Simulation summary

isolated Bi adatom on a 1T-PtSe2 monolayer by r²SCAN+rVV10 → closest Se separation at the energetically most favourable adsorption site 3.08 angstrom, vertical adatom height in the most favourable adsorption site, referenced to the clean surface's outermost atom 2.29 angstrom, net Bader charge at the lowest-energy adsorption site 0.35 e, absolute Hirshfeld spin moment of the adatom at its most stable site 1.78 μ_B